Calculated properties

Q: What does HSE06 hybrid DFT give for a neutral Al vacancy (V_Al) in AlTl2NaF6 in Fm-3m (40-atom cell, chemical potentials of the pure elements)?
A: The E_form is 12.8 eV.

Task: estimate the HISS+SOC result for InNa4Br5(110) in I4/m (13.5 Å thick film).
Answer: E_vac − E_CBM 1.4 eV

Task: estimate the optPBE-vdW result for HfIr6Si4 in P-6m2.
Answer: D(E) averaged from about 0.4 eV below to about 0.4 eV above EF 0.388 states/eV per atom

Task: estimate the DFT-LDA result for Ir incorporated on the Al sublattice (Ir_Al) in cubic double perovskite NbAlSr2O6 (1 in every 4 substituted) (remark: doubtful: it includes the strain energy of another functional's geometry).
Answer: substitution energy 6.8 eV

Q: What does rVV10 give for a two-dimensional (2D) nanosheet of ZrHfS2Se2 in Cm (layer count 3)?
A: The cleavage energy is 0.4 J m⁻².

Task: estimate the r2SCAN meta-GGA result for a neutral Ga vacancy in BaGa2O4 in Ama2 (42-atom cell).
Answer: total spin moment per cell 1 μB and maximum atom-resolved spin moment 0.524 μB

Task: estimate the DFT (PBEsol) result for a neutral Ni vacancy (V_Ni) (site 2 of 3) in Sn5InAu3Ni3 in P3m1 (periodic cell with 36 atoms).
Answer: D(E) averaged from about 0.4 eV below to about 0.4 eV above EF 0.448 states/eV per atom

Task: estimate the PET-OMat-S (machine-learned potential) result for a neutral Zn vacancy (site 1 of 8) in Zn8SSe7 in P3m1 (48-atom cell, from the pure elements).
Answer: E_form 2.9 eV

Q: What does DFT (PBEsol) give for a neutral P-on-As antisite (site 1 of 3) in InAl5P3As3 in P3m1 (36-atom cell, from the pure elements)?
A: The E_form is -0.3 eV.

Task: estimate the DFT (PBEsol) result for SrTeF6 in C2/m.
Answer: unit-cell edge length a 10.87 Å, lattice constant b 6.318 Å, c lattice constant 6.293 Å, density 3.092 g/cc, average nearest-neighbor distance ⟨dNN⟩ 2.110 Å and β (conventional cell) 125.1 °

Task: estimate the vdW-DF3-opt1 result for AuPtMg2Ba(100) in I4mm (8.7 Å thick film).
Answer: workfunction 3.4 eV

Task: estimate the LC-ωPBE result for HfZrTiS3Se3 in Cm.
Answer: computed band gap 5.6 eV